{"compound": "zincblende gallium phosphide", "system": "Ga-site Rh (Rh(Ga)), in its lowest form at each charge", "method": "DD-r2SCAN", "remark": "the spin is unsure; not checked against measurements", "E(−1/0) - E_VBM [eV]": 0.90, "linear pressure coefficient of ε(0/-1) − E_VBM [meV/GPa]": 22, "rate of change with pressure of EC − ET for the (0/-1) level [meV/GPa]": -40}
{"compound": "cubic yttrium oxide", "system": "Y-site Sc (Sc(Y)), on the Y site with 6 O neighbours at a mean 2.28 Å, net spin 0 μB at charge 0 and 1 μB at charge -1", "method": "DD-r2SCAN", "remark": "the host itself traps this carrier about as well", "E(−1/0) - E_VBM [eV]": 6.16, "E_CBM - E(−1/0) [eV]": 0.65}
{"compound": "monoclinic hafnium oxide", "system": "La–Cu defect pair (La(Hf)–Cu(i)), net spin 0 μB at charge +2 and 1 μB at charge +1, in a metastable form at charge +1", "method": "r²SCAN", "remark": "this method missed its lab check", "E(+1/+2) - E_VBM [eV]": 0.63, "E_CBM - E(+1/+2) [eV]": 3.95}
{"compound": "t-zirconia", "system": "Zr-site Ag (Ag(Zr))", "method": "G0W0@r2SCAN + r2SCAN relaxation energies", "remark": "less sure for a partly filled d or f shell; the host's gap may be too narrow; not converged with the cell's size; not checked against measurements", "E(−1/+1) - E_VBM [eV]": 1.45}
{"compound": "adjacent Nb_W–F_Se complex in free-standing monolayer 2H-WSe2", "method": "HSE06", "remark": "such values missed their lab check", "E(−1/0) - E_VBM [eV]": 1.82, "E_CBM - E(−1/0) [eV]": 0.25, "Fermi-level position of the 0/-1 charge-state transition, with the vacuum level as zero [eV]": -3.65}
{"compound": "arsenic triselenide", "space_group": "C2/m, monoclinic", "system": "As-site Pd (Pd(As)), on the 4i site with 3 Se neighbours at a mean 2.47 Å", "method": "DD-RSH-CAM", "remark": "less sure for a partly filled d or f shell; a charge may not be stable; this method missed its lab check", "E(−3/−2) - E_VBM [eV]": 0.81, "E_CBM - E(−3/−2) [eV]": 0.13}
{"compound": "silicon-I", "system": "Sb–F defect pair (Sb(Si)–F(i)), net spin 0 μB at charge +2 and 1 μB at charge +1", "method": "DD-r2SCAN", "remark": "one charge is never the lowest (negative U); the pair isn't bound at some charges", "E(+1/+2) - E_VBM [eV]": 0.72, "E_CBM - E(+1/+2) [eV]": 0.42}
{"compound": "B3 aluminum antimonide", "system": "Li interstitial defect (Li(i))", "method": "r2SCAN+rVV10 with HSE06 band edges + a hydrogenic model with r2SCAN's band mass", "remark": "a lower state may be missing; spin-orbit coupling matters here, and is left out", "E(0/+1) - E_VBM [eV]": 1.72, "E_CBM - E(0/+1) [eV]": 0.03}
{"compound": "hafnon (hafnium silicate)", "system": "La–vacancy defect pair (La(Hf)–V(O)), in its lowest form at each charge", "method": "DD-r2SCAN", "remark": "not checked against measurements", "E(−1/+1) - E_VBM [eV]": 4.46, "linear pressure coefficient of ε(+1/-1) − E_VBM [meV/GPa]": -4, "rate of change with pressure of EC − ET for the (+1/-1) level [meV/GPa]": 28}
{"compound": "4H-silicon carbide", "space_group": "P63mc, hexagonal", "system": "O–Ti defect pair (O(C)–Ti(Si)), in its lowest form at each charge", "method": "r²SCAN", "remark": "the spin is unsure; not checked against measurements", "E(0/+1) - E_VBM [eV]": 1.65, "linear pressure coefficient of ε(+1/0) − E_VBM [meV/GPa]": 14, "rate of change with pressure of EC − ET for the (+1/0) level [meV/GPa]": -12}
{"compound": "wurtzite AlN", "space_group": "P63mc", "system": "Si on Al's site next to a vacancy of N, net spin 1 μB at charge +1 and 0 μB at charge 0", "method": "DD-r2SCAN", "E(0/+1) - E_VBM [eV]": 4.36, "E_CBM - E(0/+1) [eV]": 2.28}
{"compound": "HfZrO4", "space_group": "Pc", "system": "Ti on Hf's site, net spin 0 μB at charge 0 and 1 μB at charge -1", "method": "HSE06", "E(−1/0) - E_VBM [eV]": 3.70, "E_CBM - E(−1/0) [eV]": 1.91}
{"compound": "β-silicon nitride", "system": "B–C defect pair (B(Si)–C(Si)), net spin 1 μB at charge 0 and 0 μB at charge -1, in a metastable form at charge -1", "method": "HSE06", "remark": "the pair isn't bound at some charges", "E(−1/0) - E_VBM [eV]": 1.64, "E_CBM - E(−1/0) [eV]": 4.13}
{"compound": "beta-gallium oxide", "space_group": "C2/m, monoclinic", "system": "Sn–vacancy defect pair (Sn(Ga)–V(O)), on the Ga site with 4 O neighbours at a mean 1.84 Å and the O site with 3 Ga neighbours at a mean 1.91 Å, net spin 1 μB at charge +2 and 0 μB at charge +1, in a metastable form at charge +2", "method": "DD-r2SCAN", "remark": "one charge is never the lowest (negative U); the pair isn't bound at some charges", "E(+1/+2) - E_VBM [eV]": 1.87, "E_CBM - E(+1/+2) [eV]": 3.67}
{"compound": "alpha-alumina", "space_group": "R-3c, rhombohedral", "system": "Hf–O defect pair (Hf(Al)–O(i)), in its lowest form at each charge", "method": "DD-r2SCAN", "remark": "not checked against measurements", "E(+1/+2) - E_VBM [eV]": 1.42, "linear pressure coefficient of ε(+2/+1) − E_VBM [meV/GPa]": -5, "rate of change with pressure of EC − ET for the (+2/+1) level [meV/GPa]": 55}
{"compound": "BN", "space_group": "F-43m", "system": "Be on B's site next to Mg on B's site, in its lowest form at each charge", "method": "DD-r2SCAN", "remark": "not checked against measurements", "E(−1/0) - E_VBM [eV]": 0.85, "linear pressure coefficient of ε(0/-1) − E_VBM [meV/GPa]": 1, "rate of change with pressure of EC − ET for the (0/-1) level [meV/GPa]": 2}
{"compound": "ScAl7N8 (scandium aluminum nitride)", "space_group": "Cm, monoclinic", "system": "W interstitial defect (W(i)), an ordered alloy", "method": "G0W0@r2SCAN + r2SCAN relaxation energies", "remark": "a lower state may be missing; spin-orbit coupling matters here, and is left out; less sure for a partly filled d or f shell; a charge may not be stable; the host's gap may be too narrow; not converged with the cell's size; not checked against measurements", "E(−1/0) - E_VBM [eV]": 5.12}
{"compound": "ZB gallium arsenide", "system": "Be–vacancy defect pair (Be(Ga)–V(As)), net spin 0 μB at charge +2 and 1 μB at charge +1", "method": "DD-r2SCAN", "remark": "one charge is never the lowest (negative U)", "E(+1/+2) - E_VBM [eV]": 0.47, "E_CBM - E(+1/+2) [eV]": 0.88}
{"compound": "wurtzite GaN", "space_group": "P63mc", "system": "Ca on Ga's site next to P on N's site, net spin 0 μB at charge +1 and 1 μB at charge 0, in a metastable form at charge +1", "method": "r²SCAN", "remark": "it has rearranged away from the named sites; this method missed its lab check", "E(0/+1) - E_VBM [eV]": 0.08, "E_CBM - E(0/+1) [eV]": 2.28}
{"compound": "wurtzite zinc oxide", "space_group": "P63mc, hexagonal", "system": "Zn-site Ru (Ru(Zn)), net spin 5 μB at charge +1 and 4 μB at charge 0", "method": "HSE06", "E(0/+1) - E_VBM [eV]": 2.22, "E_CBM - E(0/+1) [eV]": 0.33}
{"compound": "alpha-quartz silica", "system": "S–Sn defect pair (S(O)–Sn(Si)), net spin 1 μB at charge +1 and 0 μB at charge 0", "method": "HSE06", "E(0/+1) - E_VBM [eV]": 1.35, "E_CBM - E(0/+1) [eV]": 6.47}
{"compound": "cubic scandium oxide", "system": "O-site N (N(O)), net spin 1 μB at charge +4 and 2 μB at charge +3, in a metastable form at charge +3", "method": "DD-r2SCAN", "remark": "it has rearranged away from the named sites; one charge is never the lowest (negative U)", "E(+3/+4) - E_VBM [eV]": 3.84, "E_CBM - E(+3/+4) [eV]": 2.87}
{"compound": "sphalerite-type cadmium telluride", "system": "Cd-site Au (Au(Cd)), net spin 1 μB at charge 0 and 0 μB at charge -1", "method": "HISS", "remark": "this method missed its lab check", "E(−1/0) - E_VBM [eV]": 0.40, "E_CBM - E(−1/0) [eV]": 1.45, "experiment": "CdTe (F-43m): defect level above the valence band = 263 meV (for Au, acceptor on Cd site, 1s3/2 ground state), defect level above the valence band = 263 meV (for Au, acceptor, substitutional on Cd site, photoluminescence)"}
{"compound": "GaAl7N8 (gallium aluminum nitride)", "space_group": "Cm, monoclinic", "system": "Pd interstitial defect (Pd(i)), an ordered alloy", "method": "HSE06", "remark": "a lower state may be missing; not converged with the cell's size; less sure for a partly filled d or f shell; the host's gap may be too narrow; this method missed its lab check", "E(0/+1) - E_VBM [eV]": 1.85, "E_CBM - E(0/+1) [eV]": 3.38}